DFT-r2SCAN gives a (11-21) slab of SmRhIn (P-62m, hexagonal) (remark: on the RhIn side of (11−21), nearest to Rh) an E_ads(dissociated CH4, adjacent fragments, r2SCAN) of 0.29 eV.
r2SCAN+U gives Tl2Ti2O7 (Fd-3m, cubic) (remark: the crystal is unstable) a decomposition energy per O2 released of -1.37 eV per molecule.
DFT-r2SCAN predicts that LiAlC (R-3m) has a crystallographic density D_x of 2.47 g/cm³, an energy relative to competing phases of 6 meV atom⁻¹ and a crystal binding energy relative to isolated atoms of 4.49 eV per atom.
DFT-r2SCAN predicts that Ag3SnGe4P6 (I-42m, tetragonal) has a modulus of elasticity in shear of 36 GPa and an E of 93 GPa.
DFT-r2SCAN predicts that AgCo2O4 (Fd-3m, cubic) has a crystallographic density D_x of 6.70 g/cm³, an energy relative to competing phases of 91 meV atom⁻¹, a crystal binding energy relative to isolated atoms of 4.34 eV per atom and a N(E_F) of 0.52 per eV per atom.
DFT-HSE06 gives Sr3SnF2 (Cmcm, orthorhombic) a calculated VBM–CBM gap of 1.45 eV.
DFT-r2SCAN gives Fe7Cu6Si3 (P4/mmm) a B_0 of 178 GPa.
DFT-r2SCAN gives Cu15O8 (R-3m, rhombohedral) a B_0 of 92 GPa.
DFT-HSE06 gives (As4SeS2)(As4S3)2 (Cm, monoclinic) a calculated VBM–CBM gap of 2.50 eV.
DFT-r2SCAN gives KSn2I4Br (P2_1/c, monoclinic) an ε_elec from r2SCAN of 5.14.
DFT-r2SCAN predicts that ReOs3 (P6_3/mmc, hexagonal) has a ΔE_f of -0.09 eV per atom.
r2SCAN+rVV10 predicts that ZnReO3F3 (Pmn2_1, orthorhombic) has a ΔE_f of -2.15 eV per atom.
DFT-PBEsol predicts that Ta3Sb5O16 (P-1, triclinic) has a modulus of elasticity in shear of 71 GPa and an E of 174 GPa.
DFT-r2SCAN gives Li8MgNi (R-3m, rhombohedral) a ΔE_f of -0.02 eV per atom.
r2SCAN+rVV10 gives Cs3NaCd4Te6 (C2) a calculated smallest direct gap of 1.73 eV.
DFT-r2SCAN predicts that Mg2AlO2(BO3) (Pbam, orthorhombic) has a modulus of elasticity in shear of 102 GPa and an E of 259 GPa.
DFT-r2SCAN gives BeGeAs2 (I-42d, tetragonal) a ΔE_f of -0.24 eV per atom.
r2SCAN+U predicts that SrCo7F16 (P1, triclinic) has a ΔE_f of -2.55 eV per atom.
DFT-HSE06 predicts that Mg2PtSn2O8 (C2/m, monoclinic) has a calculated VBM–CBM gap of 4.04 eV.
DFT-r2SCAN predicts that RuIr2Ge7 (I4/mmm, tetragonal) has a B_0 of 162 GPa.
DFT-HSE06 gives Cu2BeSiSe4 (I-4, tetragonal) a valence band complexity factor N_v*K* from HSE06 of 0.9, a m_h* in the lightest direction (HSE06) of 0.49 m_e, a HSE06-calculated hole mass m_h along the highest-mass direction of 0.72 m_e, a min[E_VB1(k) − E_VB2(k)] for the top two valence bands near the VBM (HSE06) of 0.14 eV, an assured valence-band Fermi surface complexity factor N_v*K* from HSE06 of 0.9 and an assured DOS mass m_d* for holes from HSE06 of 0.59 m_e.
r2SCAN+rVV10 predicts that Tl2ThBr6 (P2_1/c, monoclinic) has a ΔE_f of -1.54 eV per atom.
r2SCAN+rVV10 gives PdO2 (Pnma, orthorhombic) a crystallographic density D_x of 6.96 g/cm³, an energy relative to competing phases of 26 meV atom⁻¹ and a crystal binding energy relative to isolated atoms of 3.86 eV per atom. In experiments on PdO2 (rutile, P42/mnm), the density is 7.44 g/cm³ (powder, pycnometric).
r2SCAN+D4 gives a (0001) slab of LuI2 (P-3m1, trigonal) a surface energy γ of 0.10 J/m².